Calculations on CuFO₃V (P1̄, no. 2) with r2SCAN yield a total magnetic moment per atom of 0.00 μ_B/atom.